ilmenite-type CaSnO3(10-14)/SrCN2(01-12) heterojunction
functional: r²SCAN+rVV10 with HSE06 band edges
hole barrier from the film into the substrate: -1.32 eV
electron barrier from the substrate into the film: -0.93 eV

InP/GaAsSb (Sb content 62.5%) interface, pseudomorphic on InP(001)
functional: HSE06 + spin-orbit coupling
electron barrier from the first layer into the second layer: 0.201 eV
hole barrier from the first layer into the second layer: -0.937 eV
calculated band gap of the first layer: 1.384 eV
calculated band gap of the second layer: 0.648 eV

WS2(0001)/Cu2WS4(001) heterojunction
functional: r²SCAN+rVV10 with HSE06 band edges
hole barrier from the film into the substrate: 0.88 eV
electron barrier from the substrate into the film: 0.08 eV

LiCoO2(10-14)/Ba2ZnN2(001) heterojunction
functional: r²SCAN+rVV10 with HSE06 band edges
hole barrier from the film into the substrate: -2.06 eV
electron barrier from the substrate into the film: 1.01 eV

InGaAs2(001) [zincblende (100)]/MgGeP2(001) heterojunction
functional: HSE06
remark: not checked against measurements
hole barrier from the film into the substrate: 0.72 eV
electron barrier from the substrate into the film: -0.78 eV

P63cm YInO3(10-10) on F-43m ScPtSb(100)
functional: r²SCAN+rVV10
ideal work of separation: 1.94 J/m²
minimum interfacial distance: 1.91 angstrom
interfacial dipole shift: -0.88 eV

InAlP (In content 62.5%)/AlGaAs (Al content 6.25%) interface, pseudomorphic on In0.0625Ga0.9375As(001)
functional: HSE06 + spin-orbit coupling
electron barrier from the first layer into the second layer: -0.310 eV
hole barrier from the first layer into the second layer: -0.602 eV
calculated band gap of the first layer: 2.228 eV
calculated band gap of the second layer: 1.316 eV

TiFe2 on ZnO(0001)
functional: r2SCAN
interface energy: -2.29 J/m²

amorphous B1O1.29N0.14 on monolayer MoSe2
functional: r2SCAN
remark: a learned potential made the glass; this method failed its lab check
density ρ of the insulating film: 1.561 g cm⁻³
optical permittivity of the dielectric: 2.032

LaGa2(0001)/MgSiN2(010) Schottky contact
functional: r²SCAN+rVV10 with HSE06 band edges
remark: this method failed a lab check: a barrier's change between two metals on one substrate
Schottky barrier Φn: 2.89 eV
Schottky barrier Φp: 2.70 eV

nitrogen replacing silicon at the interface between type-B NiSi2(111) and Si(111), 1.95 x 10^14 cm^-2
functional: HSE06
remark: another sort of site lies lower; an idealized interface; the same calculation in r2SCAN failed its lab check
energy change on moving the impurity from the main interface site to a substitutional site in the silicon interior: 0.13 eV
energy for Si-site substitution in the third atomic layer of Si with respect to the main interfacial site: 0.19 eV
E_rel of the interface interstitial vs. the main interface site: -0.70 eV
relative energy (Si site in the 2nd Si atomic layer vs. main interface site): 0.00 eV
E_rel (Si site, NiSi2 interior, main interface site = 0): 0.67 eV

Hf2Te(100)/Pr2O2Te(103) Schottky contact
functional: r²SCAN+rVV10 with HSE06 band edges
remark: this method failed a lab check: a barrier's change between two metals on one substrate; 4f levels left out
Schottky barrier Φn: 0.65 eV
Schottky barrier Φp: 1.60 eV

Sr0.5Pb0.5Zr0.75Sn0.25O3/Ca0.5Pb0.5HfO3 on BaHf0.75Ti0.25O3(001)
functional: a dielectric-dependent hybrid + spin-orbit coupling
remark: this method failed a lab check: barrier for electrons
electron barrier from the first layer into the second layer: 0.192 eV

Ba2HfS4(001)/Na4OI2(001) heterojunction
functional: r²SCAN+rVV10 with HSE06 band edges
hole barrier from the film into the substrate: 0.20 eV
electron barrier from the substrate into the film: -1.90 eV

Os/GaAs(110) Schottky contact
functional: r²SCAN with HSE06 band edges
remark: this method failed a lab check: a barrier's change between two contacts on one III–V crystal; this method failed a lab check: a barrier's change between two nitrides or other such compounds on Si or Ge
Schottky barrier Φn: 0.51 eV
Schottky barrier Φp: 0.71 eV

TlAsS2(001)/hexagonal GaN(0001)A heterojunction
functional: r²SCAN+rVV10 with HSE06 band edges
hole barrier from the film into the substrate: 1.32 eV
electron barrier from the substrate into the film: 0.28 eV